Hf4Cr4Si7 (hafnium chromium silicide) (space group #139) by r²SCAN -> bulk modulus 143 GPa
Cd4BeS5 (cadmium beryllium sulfide) (space group #82) by r²SCAN -> bulk modulus 66 GPa
La4RhO7 (lanthanum rhodium oxide) (space group #12) by r²SCAN -> bulk modulus 127 GPa
RhPd2Pt5 intermetallic (space group #69) by r²SCAN -> bulk modulus 240 GPa
O6Se2V (space group #103) by r2SCAN+U -> bulk modulus 39 GPa
Ca2AgN (calcium silver nitride) (space group #63) by r²SCAN -> bulk modulus 55 GPa
Br3PSr3 (space group #214) by r2SCAN+rVV10 -> bulk modulus 23 GPa
AgCaO6Se2 (space group #15) by r²SCAN -> bulk modulus 51 GPa
BiNi4O8 (bismuth nickel oxide) (space group #148) by r2SCAN+U -> bulk modulus 124 GPa
BaFeGe2 (barium iron germanide) (space group #12) by r²SCAN -> bulk modulus 58 GPa
NaCr5Se8 (sodium chromium selenide) (space group #12) by r²SCAN -> bulk modulus 51 GPa
BaPdCuSb2 (barium palladium copper antimonide) (space group #129) by r²SCAN -> bulk modulus 70 GPa